DFT results

At the HSE06 level, CsNO3 in R32 shows a computed minimum direct energy gap of 5.295 eV.